With DFT (LDA), we obtain for a nanosheet of boron nitride [Fmm2] (2 layers) an energy of cleavage of 0.15 J/m2.
Calculations on the double perovskite TiLa2MgO6 (010) surface (11.1 Å film) with DFT-PBE yield an electron affinity (EA) of 2.75 eV.